Simulation summary

Within vdW-DF-C09, a nanosheet of Cu<sub>2</sub>Bi<sub>2</sub>Al<sub>2</sub>S<sub>3</sub>Cl<sub>8</sub> (P6<sub>3</sub>/m) (1 monolayer) is found to have a VBM depth below vacuum of 6.4 eV.
the zinc blende Si<sub>0.5</sub>Ge<sub>0.5</sub>(110) surface (d<sub>slab</sub> = 15.8 Å, hydrogen termination) was studied in DFT (LDA), where its VBM depth below vacuum equals 4.6 eV.
A sheet of HfNBr (Pmmn) (1 layer) was studied in optB88-vdW, where its VBM depth below vacuum equals 6.2 eV.
Within DFT (r2SCAN), the cinnabar-type mercury selenide(10-10) surface (P3<sub>1</sub>21) (13.5 Å thick) is found to have a VBM depth below vacuum of 6.0 eV. Experimentally, HgSe (F-43m) has an ionisation energy of 5.8 eV (photoelectric threshold).